gaseous CoMe(CO)3, name: tricarbonyl(methyl)cobalt | CCSD(T)//ωB97X-D3(BJ) (remark: not checked against measurements; a large triples correction; a ground state's spin is unsure) | IP_vert 7.97 eV | AIE 7.73 eV
gaseous InMe2(iPr-amd), name: (N,N'-diisopropylacetamidinato)dimethylindium | r²SCAN-D4//ωB97X-D3(BJ) (remark: not checked against measurements) | IP_vert 7.14 eV | AIE 6.81 eV
gaseous MoO2H(iPr-amd), name: (N,N'-diisopropylacetamidinato)hydridodioxomolybdenum | PBE0-D3(BJ)//ωB97X-D3(BJ) (remark: not checked against measurements) | IP_vert 8.30 eV | adiabatic ionisation potential (AIP) for forming the rearranged cation 6.12 eV | EA_adiab 0.98 eV | vertical electron detachment energy of the anion 2.21 eV
gaseous Cu(nacnac)(SMe2), name: (dimethyl sulfide)(N,N'-dimethyl-2,4-pentanediiminato)copper | r²SCAN-D4//ωB97X-D3(BJ) (remark: not checked against measurements) | IP_vert 6.07 eV | AIE 5.97 eV
gaseous NbF4(NHtBu), name: (tert-butylamido)tetrafluoroniobium | B2GP-PLYP-D3(BJ)//ωB97X-D3(BJ) (remark: not checked against measurements) | IP_vert 10.16 eV | electron affinity (vertical) 1.00 eV | EA_adiab 1.60 eV | vertical electron detachment energy of the anion 2.08 eV
gaseous GeMe3(NiPr2), name: (diisopropylamino)trimethylgermane | PBE0-D3(BJ)//ωB97X-D3(BJ) (remark: not checked against measurements) | IP_vert 7.15 eV | AIE 6.76 eV
gaseous Pt(MeCp)HMe2, name: hydridodimethyl(methylcyclopentadienyl)platinum | r²SCAN-D4//ωB97X-D3(BJ) (remark: not checked against measurements) | IP_vert 7.79 eV | adiabatic ionisation potential (AIP) for forming the rearranged cation 7.04 eV | AEA (anion rearranges) 0.33 eV | anion vertical detachment energy (after anion rearrangement) 1.97 eV